Calculated properties

r2SCAN+rVV10 predicts that Mn2AlGe [I4mm] (+2% uniaxial strain along [110]) has a Fermi velocity averaged over the Fermi surface of 2.061 10⁵ m/s, a strain energy of 4.263 meV atom⁻¹ and a stress along the uniaxial loading direction (positive for tension) of 5.182 GPa.
DFT-PBEsol gives LuCoC2 [Amm2] (remark: doubtful) a Fermi velocity averaged over the Fermi surface of 2.510 10⁵ m/s.
HISS gives intermetallic Y₂NiZn [P4/mmm] (remark: doubtful) a Fermi velocity averaged over the Fermi surface of 6.205 10⁵ m/s.
HSE03+SOC gives intermetallic AgZn₃ [I4/mmm] (keeping the PdZn₃ lattice) (remark: doubtful) a Fermi velocity averaged over the Fermi surface of 12.70 10⁵ m/s.
HISS+SOC gives intermetallic MgAl₃ [Pm3̄m] (remark: doubtful) a Fermi velocity averaged over the Fermi surface of 15.31 10⁵ m/s.
DFT (LDA) predicts that Rh [P6₃/mmc] (remark: doubtful) has a Fermi velocity averaged over the Fermi surface of 4.220 10⁵ m/s.
DFT-r2SCAN predicts that intermetallic Pd₂AgZn [P4/mmm] (keeping the Au₂AgZn lattice) (remark: doubtful) has a Fermi velocity averaged over the Fermi surface of 10.11 10⁵ m/s.
BEEF-vdW predicts that intermetallic W₂CuAl [Pmmm] (remark: doubtful) has a Fermi velocity averaged over the Fermi surface of 4.246 10⁵ m/s.
WC gives intermetallic Sc₂RuNi [P4/mmm] (at 10 gigapascals) (remark: doubtful) a Fermi velocity averaged over the Fermi surface of 3.951 10⁵ m/s.
SOGGA predicts that intermetallic CaMgYZn [P4mm] has a Fermi velocity averaged over the Fermi surface of 2.937 10⁵ m/s.
DFT-r2SCAN predicts that intermetallic Ca₃Zn [Pm3̄m] (remark: doubtful) has a Fermi velocity averaged over the Fermi surface of 2.984 10⁵ m/s.
DFT-r2SCAN predicts that intermetallic Ca₂Cu [I4/mmm] has a Fermi velocity averaged over the Fermi surface of 4.489 10⁵ m/s, a polarization-averaged intraband plasma energy of 4.854 eV, a bare in-plane plasma frequency ωp,ab of 4.819 eV, an ωp ∥ c of 4.924 eV, a direction-averaged ρλ of 13.07 10⁻¹⁶ Ω m² and a basal-plane ρλ of 12.90 10⁻¹⁶ Ω m².